Calculated properties

Compound	Symmetry	Method	Extinction ratio of the wire grid at 365 nm [dB]	Optical transmission through the wire-grid polarizer (WGP) at 365 nm [%]
Ag2HgSnSeS3	Cm	Meep, on r²SCAN with the gap of HSE06	9.8	78